1. Sr3Ca5Te8 in R-3m, T = 600 K: r2SCAN+rVV10 cubic forces at classical thermal displacements percent of harmonic 28, four phonon percent of heat carrying phonons scattering 16
2. TaO2I in Cmcm, T = 300 K: r2SCAN+rVV10 cubic forces at classical thermal displacements percent of harmonic 14, four phonon percent of heat carrying phonons scattering 12, tunnelling percent of conductivity 1